Calculated properties

Hf2TaNbC4 [Pmm2] | WC | N(E) within ~0.2 eV of E$_{F}$: 0.289 states/eV per atom
TiWSi$_{3}$C$_{5}$ [P3m1], -2.4% strain along [11$\bar{2}$0], no Poisson relaxation | r2SCAN+D3(BJ)-ATM+SOC (remark: doubtful: the cells may differ in a second way, such as a distortion that only some of them made, so their differences needn't come from the stated change) | N(E) within ~0.2 eV of E$_{F}$: 0.228 states/eV per atom | ΔE vs. the undeformed cell: 6.406 meV atom⁻¹ | uniaxial stress (tension positive): -9.254 GPa
Co$_{2}$CaSiP [I4mm] | PBEsol | N(E) within ~0.2 eV of E$_{F}$: 0.614 states/eV per atom | G$_{H}$: 92.03 GPa | Young's modulus E in the Hill approximation: 223.8 GPa | elastic stiffness constant C$_{11}$: 251.7 GPa | elastic stiffness constant C$_{12}$: 75.47 GPa | elastic stiffness constant C$_{13}$: 84.92 GPa
rock-salt ScSe | vdW-DF-cx | N(E) within ~0.2 eV of E$_{F}$: 0.610 states/eV per atom | Fermi-surface average of v$_{F}$: 6.520 10⁵ m/s | relative energy vs. the P63/mmc polymorph: 36.30 meV atom⁻¹
La$_{2}$Ca$_{3}$ [R$\bar{3}$m], external pressure of 6 GPa | PBEsol | N(E) within ~0.2 eV of E$_{F}$: 1.371 states/eV per atom
Ge$_{3}$PbC$_{4}$ [Pm] | LDA | N(E) within ~0.2 eV of E$_{F}$: 0.215 states/eV per atom
HfTi$_{2}$CN$_{2}$ [Imm2] | r2SCAN | N(E) within ~0.2 eV of E$_{F}$: 0.359 states/eV per atom | isotropically averaged Drude plasma energy: 6.111 eV | directionally averaged resistivity–mean free path product: 8.907 10⁻¹⁶ Ω m²
Al$_{3}$CuRh$_{2}$W$_{2}$ [P4mm] | rMS-RPBEl | N(E) within ~0.2 eV of E$_{F}$: 0.511 states/eV per atom
delafossite CuScO2 [R-3m] | HSE06 (remark: doubtful: the cell isn't fully relaxed) | N(E) within ~0.2 eV of E$_{F}$: 0.547 states/eV per atom | spin polarization near the Fermi level: -56.75 % | highest spin magnetic moment among all atomic sites: 0.781 μB
Pt$_{2}$Ru [Immm] | optB86b-vdW | N(E) within ~0.2 eV of E$_{F}$: 1.591 states/eV per atom | Fermi-surface average of v$_{F}$: 3.430 10⁵ m/s
NbTi$_{3}$CN$_{3}$ [P4/mmm], constrained to the Ti$_{3}$HfCN$_{3}$ lattice | r2SCAN+SOC | N(E) within ~0.2 eV of E$_{F}$: 0.404 states/eV per atom
Fe$_{3}$Cd$_{2}$Si [R$\bar{3}$m], (0001) biaxial strain, ε = +1.6% | mBEEF | N(E) within ~0.2 eV of E$_{F}$: 0.455 states/eV per atom | spin polarization near the Fermi level: -31.66 % | highest spin magnetic moment among all atomic sites: 2.606 μB | mean in-plane stress σ$_{∥}$ (positive = tensile): 3.110 GPa
IrRuSrSe$_{6}$ [P312] | WC | N(E) within ~0.2 eV of E$_{F}$: 0.457 states/eV per atom
Cr3Si-type PtV$_{3}$, +2.4% biaxial strain parallel to (001), zero out-of-plane strain | MS-PBEl | N(E) within ~0.2 eV of E$_{F}$: 1.386 states/eV per atom | ΔE vs. the undeformed cell: 24.12 meV atom⁻¹ | mean in-plane stress σ$_{∥}$ (positive = tensile): 11.20 GPa
Ag$_{2}$Hf [P4/nmm] | OFR2 (remark: doubtful) | N(E) within ~0.2 eV of E$_{F}$: 0.274 states/eV per atom
γ-TiAl [P4/mmm] | optB88-vdW | N(E) within ~0.2 eV of E$_{F}$: 0.922 states/eV per atom | Fermi-surface average of v$_{F}$: 3.580 10⁵ m/s
AlLa$_{3}$ [Pm$\bar{3}$m] | r2SCAN | N(E) within ~0.2 eV of E$_{F}$: 1.230 states/eV per atom | isotropically averaged Drude plasma energy: 4.150 eV | directionally averaged resistivity–mean free path product: 11.04 10⁻¹⁶ Ω m²
ZnAgIn$_{2}$Ba [I4mm], constrained to the BaMg$_{2}$AgZn lattice | LDA | N(E) within ~0.2 eV of E$_{F}$: 0.533 states/eV per atom
CuPtW [P$\bar{6}$m2] | LDA | N(E) within ~0.2 eV of E$_{F}$: 0.410 states/eV per atom | Fermi-surface average of v$_{F}$: 5.565 10⁵ m/s
In$_{3}$Co$_{2}$Nb$_{3}$ [P$\bar{6}$2m] | HSE06 | N(E) within ~0.2 eV of E$_{F}$: 0.306 states/eV per atom | spin polarization near the Fermi level: 31.09 % | highest spin magnetic moment among all atomic sites: 1.625 μB
NbPt [P4/mmm] | LDA | N(E) within ~0.2 eV of E$_{F}$: 0.606 states/eV per atom | Fermi-surface average of v$_{F}$: 6.110 10⁵ m/s
Rh3AsP [I212121] | r2SCAN | N(E) within ~0.2 eV of E$_{F}$: 0.472 states/eV per atom
ThSi2-type YSi$_{2}$, (110) biaxial strain, ε = +3% | r2SCAN | N(E) within ~0.2 eV of E$_{F}$: 0.388 states/eV per atom | ΔE vs. the undeformed cell: 17.56 meV atom⁻¹ | mean in-plane stress σ$_{∥}$ (positive = tensile): 4.687 GPa
AgAuY$_{2}$ [Amm2] | HSE06 | N(E) within ~0.2 eV of E$_{F}$: 0.634 states/eV per atom | Fermi-surface average of v$_{F}$: 4.068 10⁵ m/s
PtPdEu$_{2}$Ge$_{6}$ [Amm2] | PBEsol | N(E) within ~0.2 eV of E$_{F}$: 0.672 states/eV per atom | spin polarization near the Fermi level: 49.30 % | G$_{H}$: 33.40 GPa | Young's modulus E in the Hill approximation: 89.50 GPa | highest spin magnetic moment among all atomic sites: 6.759 μB | isotropic Poisson ratio (VRH): 0.340
LaPtIn3 [I4mm], -1% biaxial strain in the (001) plane | r2SCAN+D3(BJ)-ATM+SOC | N(E) within ~0.2 eV of E$_{F}$: 0.442 states/eV per atom | ΔE vs. the undeformed cell: -0.027 meV atom⁻¹ | mean in-plane stress σ$_{∥}$ (positive = tensile): -0.174 GPa
Ge$_{8}$SiC [Imm2], (001) biaxial strain, ε = -3.6% | PBEsol | N(E) within ~0.2 eV of E$_{F}$: 0.136 states/eV per atom | ΔE vs. the undeformed cell: 26.08 meV atom⁻¹ | mean in-plane stress σ$_{∥}$ (positive = tensile): -6.017 GPa
ordered Zn$_{0.8}$Hg$_{0.2}$O [I4/m] | PBEsol | N(E) within ~0.2 eV of E$_{F}$: 0.099 states/eV per atom
Ti$_{2}$ZrO [Cmmm] | r2SCAN+rVV10+SOC | N(E) within ~0.2 eV of E$_{F}$: 0.559 states/eV per atom | Fermi-surface average of v$_{F}$: 3.172 10⁵ m/s
CuPdTiHf [P4mm] | optB88-vdW | N(E) within ~0.2 eV of E$_{F}$: 0.540 states/eV per atom | Fermi-surface average of v$_{F}$: 3.815 10⁵ m/s
Lu$_{3}$Sb$_{2}$S [P$\bar{3}$m1], constrained to the Sc$_{3}$Sb$_{2}$S lattice | PBEsol | N(E) within ~0.2 eV of E$_{F}$: 0.255 states/eV per atom | isotropically averaged Drude plasma energy: 3.866 eV | in-plane Drude plasma frequency: 4.282 eV | ħω_p,c: 2.856 eV | directionally averaged resistivity–mean free path product: 22.98 10⁻¹⁶ Ω m² | ab-plane ρ × λ: 19.01 10⁻¹⁶ Ω m²
Ga$_{2}$Ag$_{2}$Se$_{3}$Te [R3m] | rev-vdW-DF2 | N(E) within ~0.2 eV of E$_{F}$: 0.463 states/eV per atom